NiSi₂ (nickel disilicide) (Pnnm, No. 58) was studied in DFT (r2SCAN) (remark: without LO-TO splitting), where its highest zone-center phonon equals 430 cm⁻¹.
In4SbP3 (Pm-3m) was studied in DFT-PBEsol (remark: without LO-TO splitting), where its highest zone-center phonon equals 210 cm⁻¹.
Ti₅Ir (P4/mmm, No. 123) was studied in DFT-PBEsol (remark: without LO-TO splitting), where its highest zone-center phonon equals 313 cm⁻¹.
Within PET-OMAD-S (machine-learned potential), Ta₄Au (Fmmm, No. 69) (-3% biaxial strain in the (010) plane) (remark: without LO-TO splitting) is found to have a highest zone-center phonon of 177 cm⁻¹.
Within DFT-PBEsol, alpha-TiAu (+2.25% shear strain between [110] and [001]) (remark: without LO-TO splitting) is found to have a highest zone-center phonon of 292 cm⁻¹.
Ca₂Bi₃ (Immm, No. 71) was studied in DFT (r2SCAN) (remark: without LO-TO splitting), where its highest zone-center phonon equals 172 cm⁻¹.
Within DFT-PBEsol, V₅Fe (Cmmm, No. 65) (remark: without LO-TO splitting) is found to have a highest zone-center phonon of 321 cm⁻¹.
Ba2HfS2Se2 (I4/mmm) (+2.4% biaxial strain in the (001) plane, other dimensions held) was studied in DFT (r2SCAN) (remark: without LO-TO splitting), where its highest zone-center phonon equals 292 cm⁻¹.
Ti₃Ge (Pm-3n, No. 223) was studied in DFT (LDA) (remark: without LO-TO splitting), where its highest zone-center phonon equals 319 cm⁻¹.
YSc₃Cu₄ (P4/mmm, No. 123) was studied in DFT-PBEsol (remark: without LO-TO splitting), where its highest zone-center phonon equals 239 cm⁻¹.
Within DFT-PBEsol, Zr₈LiPdAg₂ (I4/mmm, No. 139) (+4.5% shear strain between [100] and [001]) (remark: without LO-TO splitting) is found to have a highest zone-center phonon of 425 cm⁻¹.
TlAsTe2 (R3m) was studied in DFT-PBEsol (remark: without LO-TO splitting), where its highest zone-center phonon equals 173 cm⁻¹.
MgIrSb (F-43m, No. 216) was studied in DFT (LDA) (remark: without LO-TO splitting), where its highest zone-center phonon equals 264 cm⁻¹.
Within hybrid DFT (HSE06), Ag₄SrP₂ (R-3m, No. 166) (remark: without LO-TO splitting) is found to have a highest zone-center phonon of 236 cm⁻¹.
Mg₃Y₂Hf (P4/mmm, No. 123) was studied in PET-OMAD-S (machine-learned potential) (remark: without LO-TO splitting), where its highest zone-center phonon equals 237 cm⁻¹.
TiVN (P4/nmm) was studied in DFT-PBEsol (remark: without LO-TO splitting), where its highest zone-center phonon equals 646 cm⁻¹.
Within hybrid DFT (HSE06), TiCuB (Cmcm, No. 63) (remark: without LO-TO splitting) is found to have a highest zone-center phonon of 891 cm⁻¹.
Ni3C (R-3c) (+2% biaxial strain in the (10-10) plane, other dimensions held) was studied in DFT (r2SCAN) (remark: without LO-TO splitting), where its highest zone-center phonon equals 668 cm⁻¹.
Within DFT-PBEsol, SnSi₄O₉ (C2, No. 5) (remark: without LO-TO splitting) is found to have a highest zone-center phonon of 1067 cm⁻¹.
GaAl4As5 (I-4m2) was studied in PET-OMAD-S (machine-learned potential) (remark: without LO-TO splitting), where its highest zone-center phonon equals 385 cm⁻¹.
ZrSc2Pt3Pd3In3 (Imm2) was studied in PET-MAD-S 1.6 (machine-learned potential) (remark: without LO-TO splitting), where its highest zone-center phonon equals 219 cm⁻¹.
Within DFT-PBEsol, AgCdPO₄ (I-4, No. 82) (on the lattice of NaCdPO4) (remark: without LO-TO splitting) is found to have a highest zone-center phonon of 988 cm⁻¹.
cubic cesium cadmium trichloride (Pm-3m, No. 221) (+4.5% biaxial strain in the (001) plane, other dimensions held) was studied in SevenNet-0+D3(BJ) (machine-learned potential) (remark: without LO-TO splitting), where its highest zone-center phonon equals 199 cm⁻¹.
CdI2-type vanadium(II) iodide (P-3m1, No. 164) (+3% uniaxial strain along [1-100], other dimensions held) was studied in HSE06+D3 (remark: without LO-TO splitting), where its highest zone-center phonon equals 207 cm⁻¹.